compound & space group & functional & result \\
\hline
KTl$_2$MnBr$_6$ & P$\bar{1}$, triclinic & r²SCAN+U+rVV10 shifted to the HSE06 gap & zero-frequency electronic refractive index 2.27; high-frequency relative permittivity 5.15; refractive index at a wavelength of 589 nm 1.79; Δn (long-wavelength limit) 0.503; Δn(589 nm) 0.432; photon energy hν at the 1 per micron onset of direct absorption 1.09 eV \\
Pb4CdF10 & R-3m & r²SCAN shifted to the HSE06 gap & zero-frequency electronic refractive index 1.77; high-frequency relative permittivity 3.12; refractive index at a wavelength of 589 nm 1.79; Δn (long-wavelength limit) 0.006; Δn(589 nm) 0.007; Abbe number (ν$_d$) 39 \\
Cs$_2$Pb$_2$NpS$_6$ & C2/m, monoclinic & r²SCAN+rVV10 shifted to the HSE06 gap & zero-frequency electronic refractive index 2.61; high-frequency relative permittivity 6.80; refractive index at a wavelength of 589 nm 3.20; Δn (long-wavelength limit) 0.405; Δn(589 nm) 0.779; photon energy hν at the 1 per micron onset of direct absorption 1.64 eV \\
TlEuMo2O8 & Pbcn & r²SCAN shifted to the HSE06 gap & zero-frequency electronic refractive index 1.99; high-frequency relative permittivity 3.98; refractive index at a wavelength of 589 nm 2.06; Δn (long-wavelength limit) 0.014; Δn(589 nm) 0.009; photon energy hν at the 1 per micron onset of direct absorption 2.71 eV \\
Ba3CoNb2O9 & P-3m1 & r²SCAN+U shifted to the HSE06 gap & zero-frequency electronic refractive index 2.17; high-frequency relative permittivity 4.70; refractive index at a wavelength of 589 nm 2.23; Δn (long-wavelength limit) 0.019; Δn(589 nm) 0.020; Abbe number (ν$_d$) 24 \\
C$_{14}$H$_{15}$NO$_2$S & P$\bar{1}$, triclinic & r²SCAN+rVV10 shifted to the HSE06 gap & zero-frequency electronic refractive index 1.75; high-frequency relative permittivity 3.06; refractive index at a wavelength of 589 nm 1.79; Δn (long-wavelength limit) 0.250; Δn(589 nm) 0.283; Abbe number (ν$_d$) 26 \\
CsLi2TeCl & I4mm & r²SCAN+rVV10 shifted to the HSE06 gap & zero-frequency electronic refractive index 1.93; high-frequency relative permittivity 3.74; refractive index at a wavelength of 589 nm 2.01; Δn (long-wavelength limit) 0.011; Δn(589 nm) 0.016; Abbe number (ν$_d$) 18 \\
Bi$_3$SBr$_7$ & P3m1, trigonal & r²SCAN shifted to the HSE06 gap + SOC & zero-frequency electronic refractive index 2.51; high-frequency relative permittivity 6.31; refractive index at a wavelength of 589 nm 2.87; Δn (long-wavelength limit) 0.120; Δn(589 nm) 0.213; photon energy hν at the 1 per micron onset of direct absorption 2.33 eV \\
BaSr$_2$AlO$_4$F & I4/mcm, tetragonal & r²SCAN shifted to the HSE06 gap & zero-frequency electronic refractive index 1.78; high-frequency relative permittivity 3.16; refractive index at a wavelength of 589 nm 1.80; Δn (long-wavelength limit) 0.016; Δn(589 nm) 0.018; Abbe number (ν$_d$) 53 \\
CaMnF$_4$ & P4/nbm, tetragonal & r²SCAN+U shifted to the HSE06 gap & zero-frequency electronic refractive index 1.50; high-frequency relative permittivity 2.24; refractive index at a wavelength of 589 nm 1.50; Δn (long-wavelength limit) 0.003; Δn(589 nm) 0.003; Abbe number (ν$_d$) 86 \\
ZnMn2Cl6 & C2/c & r²SCAN+U+rVV10 shifted to the HSE06 gap & zero-frequency electronic refractive index 1.82; high-frequency relative permittivity 3.33; refractive index at a wavelength of 589 nm 1.86; Δn (long-wavelength limit) 0.016; Δn(589 nm) 0.017; Abbe number (ν$_d$) 38 \\
CrVO$_4$ & C2/m, monoclinic & r²SCAN+U shifted to the HSE06 gap & zero-frequency electronic refractive index 2.44; high-frequency relative permittivity 5.94; refractive index at a wavelength of 589 nm 2.64; Δn (long-wavelength limit) 0.226; Δn(589 nm) 0.292; photon energy hν at the 1 per micron onset of direct absorption 2.64 eV \\
EuBr$_2$ & P$\bar{3}$m1, trigonal & r²SCAN+rVV10 shifted to the HSE06 gap & zero-frequency electronic refractive index 1.79; high-frequency relative permittivity 3.20; refractive index at a wavelength of 589 nm 1.84; Δn (long-wavelength limit) 0.089; Δn(589 nm) 0.116; Abbe number (ν$_d$) 18 \\
Sr2AgCuF8 & P-1 & r²SCAN shifted to the HSE06 gap & zero-frequency electronic refractive index 1.53; high-frequency relative permittivity 2.36; refractive index at a wavelength of 589 nm 1.55; Δn (long-wavelength limit) 0.121; Δn(589 nm) 0.137; Abbe number (ν$_d$) 38 \\
Ca3EuZr4O12 & Pm & r²SCAN shifted to the HSE06 gap & zero-frequency electronic refractive index 2.08; high-frequency relative permittivity 4.33; refractive index at a wavelength of 589 nm 2.41; Δn (long-wavelength limit) 0.021; Δn(589 nm) 0.095; photon energy hν at the 1 per micron onset of direct absorption 2.04 eV \\
Ba$_3$GeSe$_4$ & Pm, monoclinic & r²SCAN+rVV10 shifted to the HSE06 gap & zero-frequency electronic refractive index 2.60; high-frequency relative permittivity 6.77; refractive index at a wavelength of 589 nm 2.92; Δn (long-wavelength limit) 0.447; Δn(589 nm) 1.077; photon energy hν at the 1 per micron onset of direct absorption 1.59 eV \\
Na$_3$PdRh$_3$O$_8$ & R$\bar{3}$m, rhombohedral & r²SCAN shifted to the HSE06 gap & zero-frequency electronic refractive index 2.47; high-frequency relative permittivity 6.10; refractive index at a wavelength of 589 nm 2.89; Δn (long-wavelength limit) 0.511; Δn(589 nm) 0.723; photon energy hν at the 1 per micron onset of direct absorption 2.14 eV \\
K$_2$Pb(CO$_3$)$_2$ & R$\bar{3}$m, rhombohedral & r²SCAN shifted to the HSE06 gap & zero-frequency electronic refractive index 1.72; high-frequency relative permittivity 2.96; refractive index at a wavelength of 589 nm 1.75; Δn (long-wavelength limit) 0.150; Δn(589 nm) 0.168; Abbe number (ν$_d$) 31 \\
Tl3Tb2ErSe6 & C2/m & r²SCAN+rVV10 shifted to the HSE06 gap & zero-frequency electronic refractive index 2.74; high-frequency relative permittivity 7.50; refractive index at a wavelength of 589 nm 2.99; Δn (long-wavelength limit) 0.094; Δn(589 nm) 0.121; photon energy hν at the 1 per micron onset of direct absorption 2.86 eV \\
TaO$_2$F & Cc, monoclinic & r²SCAN shifted to the HSE06 gap & zero-frequency electronic refractive index 1.91; high-frequency relative permittivity 3.64; refractive index at a wavelength of 589 nm 1.96; Δn (long-wavelength limit) 0.270; Δn(589 nm) 0.304; Abbe number (ν$_d$) 24 \\
Rb3AcU2O9 & P-3m1 & r²SCAN shifted to the HSE06 gap + SOC & zero-frequency electronic refractive index 1.97; high-frequency relative permittivity 3.87; refractive index at a wavelength of 589 nm 2.02; Δn (long-wavelength limit) 0.002; Δn(589 nm) 0.002; Abbe number (ν$_d$) 24 \\
Cs$_5$InCl$_6$ & C2/m, monoclinic & r²SCAN+rVV10 shifted to the HSE06 gap & zero-frequency electronic refractive index 1.67; high-frequency relative permittivity 2.80; refractive index at a wavelength of 589 nm 1.71; Δn (long-wavelength limit) 0.001; Δn(589 nm) 0.001; Abbe number (ν$_d$) 28 \\
RbCu$_2$ThCl$_8$ & P$\bar{1}$, triclinic & r²SCAN+rVV10 shifted to the HSE06 gap & zero-frequency electronic refractive index 2.06; high-frequency relative permittivity 4.23; refractive index at a wavelength of 589 nm 1.80; Δn (long-wavelength limit) 0.633; Δn(589 nm) 0.121; photon energy hν at the 1 per micron onset of direct absorption 0.89 eV \\
CaAuF$_6$ & P$\bar{1}$, triclinic & r²SCAN shifted to the HSE06 gap & zero-frequency electronic refractive index 1.89; high-frequency relative permittivity 3.57; refractive index at a wavelength of 589 nm 2.24; Δn (long-wavelength limit) 0.565; Δn(589 nm) 1.301; photon energy hν at the 1 per micron onset of direct absorption 2.52 eV \\